Calculated properties

Q: What does SevenNet-l3i5 (machine-learned potential) give for Y<sub>6</sub>Rh<sub>2</sub>Al<sub>5</sub>InGe<sub>4</sub> (space group Amm2)?
A: The ΔE<sub>f</sub> is -0.88 eV/atom.